Computed values

At the PBEsol + non-self-consistent spin-orbit coupling on rescaled r²SCAN geometries level, a free-standing (110) slab, 0.68 nm thick, of Ir (#225) (5 atomic layers, with 9.5 F atoms/nm² adsorbed in an ordered layer on the top face, 300 K, current along [001]) (remark: not checked against measurements; functionals differ widely on its moments) shows a ballistic conductance normalised to width of 8.12 G₀/nm, a ballistic conductance per unit cross-sectional area of 0.929 ×10¹⁵ S/m², a ballistic G/A as a fraction of the bulk value of 0.477, a conductivity relative to bulk at the same constant relaxation time of 0.196 and a ballistic conductance normalised by that of the bare film for the same transport direction of 0.863.